First-principles data

Calculations on Cl substituting for Ni at the coincidence interface of Pnma NiSi(010) with Ta-terminated WC-type TaN(0001) (Γ = 1/1.42 atoms/nm², 5:19 interface supercell, twisted by 7.4°, TaN lattice strained 3.5% and -3%) with r2SCAN (remark: not checked against measurements; an idealized interface, with no sites tried inside the TaN; the host has moments that may be an artifact; the conductor would break within itself first) yield a surface segregation energy from a substitutional site in bulk NiSi to the TaN fracture surface (negative if favorable) of -7.72 eV.

Calculations on Ni substituting for Si at the coincidence interface of Pnma NiSi(010) with two sheets of graphene (one antisite atom per 1.13 nm², matched at 4:21 surface cells, rotated by 12.6°, graphene strained by 2.4% and 1%) with r2SCAN+rVV10 (remark: not checked against measurements; an idealized interface, with no sites tried inside the graphene) yield a free-surface segregation energy of an antisite atom from a substitutional site in bulk NiSi to the NiSi fracture surface (negative if bound) of -1.29 eV.